r²SCAN+rVV10 predicts that the etch step (*O)SiF3 + HF(g) + HF(g) → *OH + HF(g) + SiF4(g) (HF breaking the last Si-O back bond, with a second HF as the proton's relay; once the site has reacted with 2 HF) on hydroxylated α-quartz SiO₂(101̄0) with 7.6 vicinal silanols nm⁻² (1.31 nm² cell) (remark: this method missed its lab check on barriers; a higher saddle may lie on the way; the saddle covers only a later part of the step) has an E_act (adsorbed reactants → TS) of 1.52 eV and an E(TS) − E(separated reactants) of 0.28 eV.